{"compound": "Pb5Sb2Te5", "space_group": "P3m1, No. 156", "method": "HSE06", "computed energy gap [eV]": 0.83}
{"compound": "NiPtBe2", "space_group": "Fm-3m, No. 225", "method": "r2SCAN", "computed energy gap [eV]": 0.00}
{"compound": "Nd2Ti3O9", "space_group": "C2/m, No. 12", "method": "r2SCAN", "static relative permittivity": 69.0}
{"compound": "ZnBeSi2O6", "space_group": "R-3, No. 148", "method": "r2SCAN+rVV10", "lowest optical phonon frequency at Γ [cm⁻¹]": 69, "ω_max(Γ) with LO–TO splitting [cm⁻¹]": 1151}
{"compound": "InAlS3", "space_group": "P61", "method": "r2SCAN+rVV10", "pressure coefficient of the mean refractive index [10⁻³ per GPa]": 24.12, "maximum stress-optic coefficient [per TPa]": 13.93, "max. AOFM for longitudinal acoustic waves [10⁻¹⁵ s³/kg]": 24.72, "Brillouin figure (n⁷p²/ρv)_max [10⁻⁹ m² s/kg]": 868}
{"compound": "AgTaO3 (silver tantalate)", "space_group": "R-3c, No. 167", "system": "temperature: 300", "method": "Boltzmann equation in PET-MAD, on a structure that the potential relaxed and DFT didn't", "relative weight of the Wigner coherence term in κ_lat at 300 K (BTE with an ML interatomic potential) [%]": 10, "four-phonon scattering fraction for heat-carrying phonons at 300 K (BTE, MLIP) [%]": 13, "phonon mean free path at 50% cumulative lattice thermal conductivity at 300 K (BTE, machine-learning potential) [nm]": 7.5}
{"compound": "Fe3SiH", "space_group": "Pm-3m, No. 221", "method": "r2SCAN", "formation energy from the elements [eV/atom]": -0.07}
{"compound": "CdCN2 (cadmium cyanamide)", "space_group": "R-3m, No. 166", "method": "r2SCAN+D4", "lowest optical phonon frequency at Γ [cm⁻¹]": 200, "ω_max(Γ) with LO–TO splitting [cm⁻¹]": 2226}